Within r2SCAN meta-GGA, Fr2NaEuF6 in Fm-3m is found to have an average volume of francium atoms by Bader partitioning of 36.5 Å^3, an average volume of sodium atoms by Bader partitioning of 8.5 Å^3, an average volume of europium atoms by Bader partitioning of 14.8 Å^3 and an average volume of fluorine atoms by Bader partitioning of 16.5 Å^3. Within r2SCAN meta-GGA, Pt4Pd3Mo in I4/mmm is found to have an average volume of molybdenum atoms by Bader partitioning of 12.2 Å^3, an average volume of palladium atoms by Bader partitioning of 14.2 Å^3 and an average volume of platinum atoms by Bader partitioning of 16.5 Å^3. Within r2SCAN meta-GGA, Ag2IrLa8 in C2/m is found to have an average volume of lanthanum atoms by Bader partitioning of 30.5 Å^3, an average volume of iridium atoms by Bader partitioning of 35.2 Å^3 and an average volume of silver atoms by Bader partitioning of 35.5 Å^3. Within r2SCAN meta-GGA, Al3In4MgSr2 in P-4m2 is found to have an average volume of strontium atoms by Bader partitioning of 21.3 Å^3, an average volume of magnesium atoms by Bader partitioning of 8.2 Å^3, an average volume of indium atoms by Bader partitioning of 36.0 Å^3 and an average volume of aluminum atoms by Bader partitioning of 20.8 Å^3. Y3NiTe in C2/m was studied in r2SCAN+rVV10, where its average volume of yttrium atoms by Bader partitioning equals 20.8 Å^3, its average volume of nickel atoms by Bader partitioning equals 25.9 Å^3 and its average volume of tellurium atoms by Bader partitioning equals 40.0 Å^3. Hf15SrO31 in P1 was studied in r2SCAN meta-GGA, where its average volume of strontium atoms by Bader partitioning equals 15.9 Å^3, its average volume of hafnium atoms by Bader partitioning equals 10.1 Å^3 and its average volume of oxygen atoms by Bader partitioning equals 12.8 Å^3. Within r2SCAN+rVV10, NpTlBr4 in C2/c is found to have an average volume of thallium atoms by Bader partitioning of 33.2 Å^3, an average volume of neptunium atoms by Bader partitioning of 22.2 Å^3 and an average volume of bromine atoms by Bader partitioning of 38.7 Å^3. SnGaAgSe4 in I-4 was studied in r2SCAN+rVV10, where its average volume of silver atoms by Bader partitioning equals 23.1 Å^3, its average volume of gallium atoms by Bader partitioning equals 14.6 Å^3, its average volume of tin atoms by Bader partitioning equals 21.2 Å^3 and its average volume of selenium atoms by Bader partitioning equals 31.6 Å^3. Within r2SCAN+rVV10, NpPaRb2Te4 in P2/m is found to have an average volume of rubidium atoms by Bader partitioning of 29.6 Å^3, an average volume of protactinium atoms by Bader partitioning of 24.8 Å^3, an average volume of neptunium atoms by Bader partitioning of 24.4 Å^3 and an average volume of tellurium atoms by Bader partitioning of 48.8 Å^3. Ag2Ca5 in C2/c was studied in r2SCAN meta-GGA, where its average volume of calcium atoms by Bader partitioning equals 21.3 Å^3 and its average volume of silver atoms by Bader partitioning equals 63.3 Å^3. SnIr2LaAs in P4/nmm was studied in r2SCAN meta-GGA, where its average volume of lanthanum atoms by Bader partitioning equals 21.3 Å^3, its average volume of iridium atoms by Bader partitioning equals 22.8 Å^3, its average volume of tin atoms by Bader partitioning equals 18.9 Å^3 and its average volume of arsenic atoms by Bader partitioning equals 16.6 Å^3. Within r2SCAN meta-GGA, YBaBO4 in P21/m is found to have an average volume of barium atoms by Bader partitioning of 22.9 Å^3, an average volume of yttrium atoms by Bader partitioning of 11.9 Å^3, an average volume of boron atoms by Bader partitioning of 1.2 Å^3 and an average volume of oxygen atoms by Bader partitioning of 13.5 Å^3. Within r2SCAN meta-GGA, AgIn3Ga in Cmce is found to have an average volume of silver atoms by Bader partitioning of 20.6 Å^3, an average volume of indium atoms by Bader partitioning of 24.2 Å^3 and an average volume of gallium atoms by Bader partitioning of 22.1 Å^3. YRb2Te3O12 in R-3m was studied in r2SCAN meta-GGA, where its average volume of rubidium atoms by Bader partitioning equals 29.5 Å^3, its average volume of yttrium atoms by Bader partitioning equals 12.2 Å^3, its average volume of tellurium atoms by Bader partitioning equals 8.4 Å^3 and its average volume of oxygen atoms by Bader partitioning equals 15.8 Å^3. AlGa3Ni12 in P4/mmm was studied in r2SCAN meta-GGA, where its average volume of nickel atoms by Bader partitioning equals 11.6 Å^3, its average volume of gallium atoms by Bader partitioning equals 10.9 Å^3 and its average volume of aluminum atoms by Bader partitioning equals 5.0 Å^3. Within r2SCAN meta-GGA, Ga6Zr2Sc in P6/mmm is found to have an average volume of scandium atoms by Bader partitioning of 12.2 Å^3, an average volume of zirconium atoms by Bader partitioning of 16.0 Å^3 and an average volume of gallium atoms by Bader partitioning of 19.4 Å^3. Within r2SCAN meta-GGA, VAlSr2O6 in Fm-3m is found to have an average volume of strontium atoms by Bader partitioning of 14.5 Å^3, an average volume of aluminum atoms by Bader partitioning of 3.2 Å^3, an average volume of vanadium atoms by Bader partitioning of 6.1 Å^3 and an average volume of oxygen atoms by Bader partitioning of 11.8 Å^3. alpha′-V2NaO5 was studied in r2SCAN+U, where its average volume of sodium atoms by Bader partitioning equals 8.4 Å^3, its average volume of vanadium atoms by Bader partitioning equals 7.3 Å^3 and its average volume of oxygen atoms by Bader partitioning equals 14.9 Å^3. Within r2SCAN meta-GGA, Bi2Zr8S in C2/m is found to have an average volume of zirconium atoms by Bader partitioning of 20.8 Å^3, an average volume of bismuth atoms by Bader partitioning of 32.0 Å^3 and an average volume of sulfur atoms by Bader partitioning of 22.4 Å^3. PtPdNb in Pmmm was studied in r2SCAN meta-GGA, where its average volume of niobium atoms by Bader partitioning equals 12.9 Å^3, its average volume of palladium atoms by Bader partitioning equals 15.9 Å^3 and its average volume of platinum atoms by Bader partitioning equals 18.3 Å^3. Within r2SCAN meta-GGA, PdGeSbO6 in C2/c is found to have an average volume of palladium atoms by Bader partitioning of 12.9 Å^3, an average volume of germanium atoms by Bader partitioning of 6.0 Å^3, an average volume of antimony atoms by Bader partitioning of 8.9 Å^3 and an average volume of oxygen atoms by Bader partitioning of 11.7 Å^3. TaPt3 in Pmmn was studied in r2SCAN meta-GGA, where its average volume of tantalum atoms by Bader partitioning equals 11.7 Å^3 and its average volume of platinum atoms by Bader partitioning equals 16.9 Å^3. Pd6AlSn2 in P-62m was studied in r2SCAN meta-GGA, where its average volume of palladium atoms by Bader partitioning equals 18.0 Å^3, its average volume of aluminum atoms by Bader partitioning equals 5.6 Å^3 and its average volume of tin atoms by Bader partitioning equals 16.4 Å^3. Within r2SCAN meta-GGA, Ga27As25N2 in R3m is found to have an average volume of gallium atoms by Bader partitioning of 16.1 Å^3, an average volume of arsenic atoms by Bader partitioning of 28.3 Å^3 and an average volume of nitrogen atoms by Bader partitioning of 16.5 Å^3. MnRh5Pt2 in I4/mmm was studied in r2SCAN meta-GGA, where its average volume of manganese atoms by Bader partitioning equals 9.7 Å^3, its average volume of rhodium atoms by Bader partitioning equals 14.3 Å^3 and its average volume of platinum atoms by Bader partitioning equals 15.6 Å^3. RbAg2OsBr8 in P-1 was studied in r2SCAN+rVV10, where its average volume of rubidium atoms by Bader partitioning equals 28.8 Å^3, its average volume of silver atoms by Bader partitioning equals 20.5 Å^3, its average volume of osmium atoms by Bader partitioning equals 15.1 Å^3 and its average volume of bromine atoms by Bader partitioning equals 32.9 Å^3. DySmTl2S4 in P2/m was studied in r2SCAN+rVV10, where its average volume of thallium atoms by Bader partitioning equals 29.6 Å^3, its average volume of samarium atoms by Bader partitioning equals 17.6 Å^3, its average volume of dysprosium atoms by Bader partitioning equals 15.8 Å^3 and its average volume of sulfur atoms by Bader partitioning equals 29.3 Å^3. Within r2SCAN meta-GGA, Ca2Mn2N3 in C2/m is found to have an average volume of calcium atoms by Bader partitioning of 12.6 Å^3, an average volume of manganese atoms by Bader partitioning of 12.2 Å^3 and an average volume of nitrogen atoms by Bader partitioning of 14.5 Å^3. WBaF7 in P21/c was studied in r2SCAN+U, where its average volume of barium atoms by Bader partitioning equals 24.6 Å^3, its average volume of tungsten atoms by Bader partitioning equals 9.4 Å^3 and its average volume of fluorine atoms by Bader partitioning equals 14.9 Å^3. Within r2SCAN meta-GGA, Pt2Rh5Ni5 in C2/m is found to have an average volume of nickel atoms by Bader partitioning of 10.4 Å^3, an average volume of rhodium atoms by Bader partitioning of 14.2 Å^3 and an average volume of platinum atoms by Bader partitioning of 16.1 Å^3. ScNiIn in Pmma was studied in r2SCAN meta-GGA, where its average volume of scandium atoms by Bader partitioning equals 11.6 Å^3, its average volume of nickel atoms by Bader partitioning equals 18.4 Å^3 and its average volume of indium atoms by Bader partitioning equals 23.3 Å^3. Ca3Cd4ZnO8 in C2/m was studied in r2SCAN meta-GGA, where its average volume of calcium atoms by Bader partitioning equals 11.0 Å^3, its average volume of cadmium atoms by Bader partitioning equals 14.3 Å^3, its average volume of zinc atoms by Bader partitioning equals 10.3 Å^3 and its average volume of oxygen atoms by Bader partitioning equals 13.2 Å^3.